First-principles data

r2SCAN+rVV10 gives bixbyite-type Y2O3(111) with 0.5 HBr per nm² adsorbed on the clean surface (1.94 nm² cell) (remark: from a provisional projection) a mean Br-Y ICOHP (added Br bonded to 3 Y) of -1.86 eV and a mean Br-Y bond order ICOBI (added Br bonded to 3 Y) of 0.30.